1. triclinic LaVN$_3$ (space group P1): DFT (r2SCAN) density 5.98 g cm⁻³, energy relative to competing phases 52 meV atom⁻¹, atomization energy per atom 5.85 eV atom⁻¹
2. hexagonal TiNbB$_4$ (space group P6/mmm): r²SCAN with the coupling to phonons Sommerfeld constant from r2SCAN with any spin-orbit coupling correction included 4.33 mJ/(mol K²)